{"formula": "m-HfO2", "case": "(S_O–Sc_Hf) defect complex, charge +3, at a 3-fold site of O, C1 symmetry, atom: the defect's S, with 2 O, 1 Sc and 4 Hf as neighbours", "xc": "DFT (r2SCAN)", "maximum eigenvalue of the atom's 3×3 on-site Hessian block (all other atoms frozen) [eV/Å²]": 27.8, "self-force constant along the middle principal axis with the rest of the lattice frozen [eV/Å²]": 24.4, "on-site force constant along the softest direction (all other atoms fixed) [eV/Å²]": 16.0}
{"formula": "4H-SiC", "sg": "P63mc", "case": "B on C's site next to interstitial F, 4H polytype, charge +1, Cs symmetry, atom: the defect's B, with 1 F and 3 Si as neighbours", "xc": "DFT (r2SCAN)", "maximum eigenvalue of the atom's 3×3 on-site Hessian block (all other atoms frozen) [eV/Å²]": 27.7, "self-force constant along the middle principal axis with the rest of the lattice frozen [eV/Å²]": 24.7, "on-site force constant along the softest direction (all other atoms fixed) [eV/Å²]": 12.0}